Compound	Space group	Case	Method	Result	measured
Ag₄HgGe₂S₇	Cc	-	r²SCAN	mass-specific isochoric heat capacity at 298 K 0.321 J/(g K)	-
ZnBeS2	I-42d	at 600 K	r²SCAN	phonon frequency at which cumulative κ_lat reaches 50% of the total 56 cm-1; phonon frequency at which cumulative κ_lat reaches 90% of the total 107 cm-1	-
LiOH·H₂O	C2/m	holes in the valence band	HSE06+SOC	maximum S²σ/τ at 300 K 24 ×10¹⁰ W/(m K² s); maximum S²σ/τ at 600 K 35 ×10¹⁰ W/(m K² s); maximum S²σ/τ at 900 K 38 ×10¹⁰ W/(m K² s)	-
GeAsP	P21	at 600 K	r2SCAN+rVV10	ω at 50% κph accumulation (100 nm grains) 56 cm-1; ω at 90% κph accumulation (100 nm grains) 120 cm-1	-
LiSbO3	Pnna	at 300 K	r²SCAN	ω at 50% κph accumulation (100 nm grains) 81 cm-1; ω at 90% κph accumulation (100 nm grains) 267 cm-1	-
spinel Y₂ZnS₄	-	-	r²SCAN	vibrational Helmholtz free energy at 50 K 36 meV/atom; vibrational Helmholtz free energy at 100 K 33 meV/atom; vibrational Helmholtz free energy at 200 K 16 meV/atom; vibrational Helmholtz free energy at 298 K -10 meV/atom; vibrational Helmholtz free energy at 600 K -134 meV/atom; vibrational Helmholtz free energy at 1000 K -357 meV/atom	-
Cs₃CoCl₅	I4/mcm	-	r2SCAN+U+rVV10 and HSE06	centre of the most intense infrared absorption band 313 cm-1; IIR of the strongest band 250 km/mol; ΣI_IR 815 km/mol; highest LO frequency of the IR-active modes 332 cm-1	-
CsCuS	Cmcm	at 300 K	r2SCAN+rVV10	phonon thermal conductivity (κph) 1.1 W m⁻¹ K⁻¹; κL (isotopically pure) 1.1 W m⁻¹ K⁻¹; polycrystalline lattice thermal conductivity (100 nm grain size) 0.87 W m⁻¹ K⁻¹; lattice heat diffusivity 0.90 mm²/s; CV/V 1.20 MJ/(m³ K); heat-capacity-weighted relative anharmonic linewidth (% of phonon frequency) 4.9	-
Cu2InO4	I41/a	-	r2SCAN and PBEsol+U	centre of the most intense infrared absorption band 497 cm-1; IIR of the strongest band 1041 km/mol; ΣI_IR 2988 km/mol; highest LO frequency of the IR-active modes 639 cm-1	-
HgGa₄P₄Se	R3m	-	r²SCAN	Kurtz–Perry effective second-harmonic generation coefficient dKP 58.6 pm/V; largest second-harmonic generation d coefficient for all-parallel polarisations 85.3 pm/V; Miller δ 0.086 pm/V	-
MnTi(BO₃)₂	R3̄	-	r2SCAN+U and HSE06	ε_inf 4.07; ionic contribution to the dielectric constant 11.4; refractive index 2.02; n_max − n_min 0.134; reflectance in the transparent region below the gap 0.114; electronic polarisability 11.6 Å³ per formula unit	-
BaAu₂SnSe₄	C222₁	-	r2SCAN and r2SCAN+rVV10	static dielectric constant 13.1	-
GeSb₄S₇	P2₁/m	-	HSE06+SOC	electrical conductivity per relaxation time σ/τ of the undoped material at 900 K 0.00036 ×10¹⁸ per Ω m s	-
Ca₂CdAs₂	Cmc2₁	-	HSE06+SOC	Seebeck coefficient Sa of the undoped material at 900 K -426 uV/K; Seebeck coefficient Sb of the undoped material at 900 K -310 uV/K; thermoelectric power of the undoped crystal parallel to the c axis at 900 K -434 uV/K	-
La2CoTi3O10	I-4m2	-	r2SCAN+U and HSE06	C11 336 GPa; C12 89.5 GPa; C13 112 GPa; C33 161 GPa; C44 64.4 GPa; C66 99.1 GPa	-
calcium fluoride (CaF₂)	P4₂/mnm	at 300 K	r²SCAN	phonon thermal conductivity (κph) 7.3 W m⁻¹ K⁻¹; κL (isotopically pure) 7.3 W m⁻¹ K⁻¹; polycrystalline lattice thermal conductivity (100 nm grain size) 6.3 W m⁻¹ K⁻¹; lattice heat diffusivity 3.2 mm²/s; CV/V 2.29 MJ/(m³ K); heat-capacity-weighted relative anharmonic linewidth (% of phonon frequency) 2.9	CaF2 (Fm-3m): thermal conductivity = 9.71 W/(m K) (298 K)